WC predicts that FeIr2 (Fmmm) has a density of states within about 0.4 eV of the Fermi level of 1.118 states/eV per atom and a largest spin moment on one atom of 2.025 μB.
DFT-r2SCAN gives C20H20F6O4PS12 (P-1) (external pressure of 0.5 GPa) a density of states within about 0.4 eV of the Fermi level of 0.066 states/eV per atom.
BEEF-vdW gives V2Pd (Cmcm) a density of states within about 0.4 eV of the Fermi level of 1.158 states/eV per atom and an energy relative to the Fmmm order of 41.42 meV/atom.
TPSS gives PdSe2 (Pa-3) (at 6 GPa) a density of states within about 0.4 eV of the Fermi level of 0.550 states/eV per atom.
DFT-PBEsol predicts that Fe4CoPd3B4 (Amm2) has a density of states within about 0.4 eV of the Fermi level of 0.681 states/eV per atom, a spin polarisation near the Fermi level of -34.84 % and a largest spin moment on one atom of 2.457 μB.
BEEF-vdW predicts that Mn2Pt3Zn (P-3m1) (remark: not the ground state) has a density of states within about 0.4 eV of the Fermi level of 0.496 states/eV per atom, a spin polarisation near the Fermi level of -28.55 % and a largest spin moment on one atom of 3.929 μB.
BEEF-vdW predicts that Ba3V2O3S4 (P63) has a density of states within about 0.4 eV of the Fermi level of 0.223 states/eV per atom, a spin polarisation near the Fermi level of 90.96 % and a largest spin moment on one atom of 1.829 μB.
DFT-r2SCAN gives U2Fe3Ge (P63/mmc) (remark: doubtful: a missing or small moment may come from starting with too little spin, or none) a density of states within about 0.4 eV of the Fermi level of 1.435 states/eV per atom.
MVS gives Mo2CoPtAl8 (R3) (biaxially strained by -4.5% in the (10-10) plane) a density of states within about 0.4 eV of the Fermi level of 0.345 states/eV per atom.
optB88-vdW gives Hf2ZrTiSe8 (P2) (biaxially strained by -1.6% in the (100) plane) a density of states within about 0.4 eV of the Fermi level of 0.203 states/eV per atom.
MGGAC predicts that LiMgCu12Al2 (Imm2) has a density of states within about 0.4 eV of the Fermi level of 0.253 states/eV per atom.
DFT-HSE06 predicts that TaV3Co4Ge4 (Cc) has a density of states within about 0.4 eV of the Fermi level of 0.312 states/eV per atom.
HISS predicts that Mo6MnFeAl4C4 (Cm) (+0.8% uniaxial strain along [010]) has a density of states within about 0.4 eV of the Fermi level of 0.311 states/eV per atom, a spin polarisation near the Fermi level of 1.08 % and a largest spin moment on one atom of 3.124 μB.
DFT-r2SCAN predicts that TiAlV2Pd12 (I4/mmm) has a density of states within about 0.4 eV of the Fermi level of 0.565 states/eV per atom and a largest spin moment on one atom of 1.489 μB.
DFT-HSE06 predicts that Sc4Mn4PbSi3 (I4mm) (NSP calculation) has a density of states within about 0.4 eV of the Fermi level of 0.492 states/eV per atom and an energy relative to the ferromagnetic start of 2044 meV per Mn atom.
r²SCAN+D3(BJ) gives V2W2S7Te (P3m1) (at the lattice parameters of Nb2W2S7Te) a density of states within about 0.4 eV of the Fermi level of 0.190 states/eV per atom, a spin polarisation near the Fermi level of -24.81 % and a largest spin moment on one atom of 1.105 μB.